| crystal | symmetry | case | method | work function [eV] |
|---|---|---|---|---|
| Al3 Co2(110) slab | No. 139 | - | DFT-r2SCAN | 4.6 |
| In3 Ni2(0001) slab | No. 164 | no spin | DFT-r2SCAN | 4.3 |
| Fe6 Ge6 Sc1(10-11) slab | No. 191 | - | DFT-r2SCAN | 4.6 |
| Ba1 In3 Rh1 Sn1(101) slab | No. 51 | - | DFT-r2SCAN | 3.5 |
| Co1 Ge1 Sm1(101) slab | No. 62 | - | DFT-r2SCAN | 2.8 |
| Ni3Bi2S2 | C2/m | (001) surface, no spin | r²SCAN+rVV10 | 4.5 |
| Co1 Pd3(111) slab | No. 221 | - | DFT-r2SCAN | 4.9 |
| ScNi4As2 | P42/mnm | (211) surface, no spin | DFT-r2SCAN | 4.5 |
| Ga5 Mg5 Pd2(31-2) slab | No. 12 | - | DFT-r2SCAN | 3.9 |
| Al2 As6 Ca5(041) slab | No. 55 | - | r²SCAN+rVV10 | 4.2 |
| VW2B4 | Immm | (110) surface | DFT-r2SCAN | 4.7 |
| CsCl-type ZrZn(111) slab | - | - | DFT-r2SCAN | 3.9 |
| Ag4 S1 Te5(101) slab | No. 59 | - | DFT-r2SCAN | 5.2 |
| B1 Pt3 Zn1(01-18) slab | No. 166 | - | DFT-r2SCAN | 5.1 |
| Mn2Pd4InSb | R-3m | (0001) surface | DFT-r2SCAN | 4.8 |
| Ac1 Ga1 N1(01-12) slab | No. 166 | - | r²SCAN+rVV10 | 2.5 |